First-principles data

## CoF2 (space group P42/mnm), neutral Co vacancy, 24-atom cell, Co-rich
GGA-PBEsol results
formation energy: 0.8 eV

## Cu2InAlO4 (space group R-3m), neutral aluminum monovacancy, 32-atom cell, from the pure elements
SevenNet-0 (machine-learned potential) results
formation energy: 8.2 eV

## MgZnGe2O6 (space group R3), neutral Mg-on-Ge antisite (site 2 of 2), 40-atom cell, from the pure elements
GGA-PBE results
formation energy: 2.0 eV

## TiNi2Al3 (space group P-3m1), neutral aluminum monovacancy (next to 6 Al and 6 Ni), 24-atom cell, from the pure elements
PET-OMat-S (machine-learned potential) results
formation energy: 2.0 eV

## Hf3CN2 (space group I4/mmm), neutral nitrogen monovacancy, 30-atom cell, from the pure elements
GGA-PBE results
formation energy: 3.4 eV

## bct Sn (space group I4/mmm), neutral carbon in an interstitial position, 32-atom cell, from the pure elements
r²SCAN results
remark: doubtful: it includes the strain energy of another functional's geometry
formation energy: 2.2 eV

## YSc4Al2N7 (space group Cm), neutral Y-on-Sc antisite (site 2 of 4), 42-atom cell, from the pure elements
GGA-PBEsol results
formation energy: 1.0 eV

## SbIn2As3 (space group P-6m2), neutral Sb vacancy, 24-atom cell, from the pure elements
WC results
remark: doubtful: it includes the strain energy of another functional's geometry
formation energy: 1.2 eV

## Ru2PSb (space group Pmn21), neutral native phosphorus interstitial, 32-atom cell, from the pure elements
GGA-PBE results
formation energy: 1.7 eV

## K2TaNbO6 (space group P4/mmm), neutral potassium monovacancy, 30-atom cell, from the pure elements
MACE-MPA-0+D3(BJ) (machine-learned potential) results
formation energy: 4.1 eV

## Cs2PdHgI6 (space group I4/mmm), neutral Hg vacancy, 40-atom cell, from the pure elements
MACE-MPA-0 (machine-learned potential) results
formation energy: 0.9 eV

## La2Al2I (space group P63/mmc), neutral lanthanum-on-aluminum antisite defect, 30-atom cell, from the pure elements
GGA-PBE results
remark: doubtful: it includes the strain energy of another functional's geometry
formation energy: 3.0 eV

## WMoSeTe3 (space group P3m1), neutral tellurium monovacancy (site 3 of 3), 24-atom cell, from the pure elements
rev-vdW-DF2 results
formation energy: 2.5 eV

## CdZnO2 (space group R3m), neutral Cd vacancy, 28-atom cell, from the pure elements
PBE+D3 results
remark: doubtful: it includes the strain energy of another functional's geometry
formation energy: 4.4 eV

## BaSrMn2O6 (space group P63/mmc), neutral Mn vacancy, 40-atom cell, from the pure elements
GGA-PBEsol results
remark: not the ground state
formation energy: 5.8 eV

## In4GaAlN6 (space group P3m1), neutral gallium-on-indium antisite defect (site 4 of 4), 36-atom cell, from the pure elements
revPBE+D3(BJ) results
remark: doubtful: it includes the strain energy of another functional's geometry
formation energy: -1.7 eV

## SnGe3S4 (space group Pm), neutral sulfur monovacancy (site 1 of 4), 32-atom cell, from the pure elements
PET-OMAD-S (machine-learned potential) results
remark: doubtful: it includes the strain energy of another functional's geometry
formation energy: 2.2 eV

## Zn3SeTe2 (space group I-4m2), neutral tellurium monovacancy, 30-atom cell, from the pure elements
MACE-MPA-0 (machine-learned potential) results
formation energy: 3.0 eV

## In2AlN3 (space group P3m1), neutral In vacancy (site 3 of 4), 36-atom cell, from the pure elements
MACE-MPA-0 (machine-learned potential) results
formation energy: 5.4 eV

## Ca3AsCl3 (space group Pm-3m), neutral Cl vacancy, 28-atom cell, from the pure elements
r2SCAN+D3(BJ) results
remark: doubtful: it includes the strain energy of another functional's geometry
formation energy: 5.1 eV

## Pb5S2Se3 (space group C2/m), neutral lead-on-selenium antisite defect (site 1 of 2), 30-atom cell, from the pure elements
rSCAN results
remark: doubtful: it includes the strain energy of another functional's geometry
formation energy: 3.0 eV

## CaB6 (space group Pm-3m), neutral native boron interstitial, 56-atom cell, B-rich
GGA-PBEsol results
formation energy: 3.3 eV

## Ga6N5As (space group P3m1), neutral nitrogen monovacancy (site 4 of 5), 36-atom cell, from the pure elements
vdW-DF-C09 results
remark: doubtful: it includes the strain energy of another functional's geometry
formation energy: 4.0 eV

## MnS (space group R-3m), neutral sulfur monovacancy, 28-atom cell, S-rich
GGA-PBEsol results
formation energy: 2.9 eV

## In2NP (space group P3m1), neutral phosphorus-on-indium antisite defect (next to 3 N and 1 P), 36-atom cell, from the pure elements
PET-OMAD-S (machine-learned potential) results
formation energy: 1.1 eV

## AlF3 (space group Pm-3m), neutral F interstitial, 32-atom cell, F-rich
revPBE results
remark: doubtful: it includes the strain energy of another functional's geometry
formation energy: 1.7 eV

## AuAlSb4O12 (space group P2/m), neutral Al-on-Sb antisite (site 1 of 2), 36-atom cell, from the pure elements
GGA-PBEsol results
remark: doubtful: it includes the strain energy of another functional's geometry
formation energy: -3.7 eV

## Ni3Al5 (space group C2/m), neutral nickel monovacancy (site 1 of 2), 32-atom cell, Al-rich
LDA results
remark: doubtful: it includes the strain energy of another functional's geometry
formation energy: 1.1 eV

## HgZnS2 (space group Cm), neutral zinc monovacancy, under +0.5% of biaxial strain in the (10-10) plane (on the ordered crystal's own axes), 32-atom cell, from the pure elements
GGA-PBEsol results
formation energy: 3.3 eV

## ScNbSi2 (space group Pmc21), neutral native silicon interstitial, 32-atom cell, from the pure elements
vdW-DF-cx results
remark: doubtful: it includes the strain energy of another functional's geometry
formation energy: 3.6 eV

## RbKBa6 (space group P-6m2), neutral barium monovacancy (site 2 of 2), 24-atom cell, from the pure elements
GGA-PBEsol results
formation energy: 0.8 eV

## CdZnSSe (space group Pmc21), neutral zinc monovacancy, 32-atom cell, from the pure elements
GGA-PBEsol results
formation energy: 3.5 eV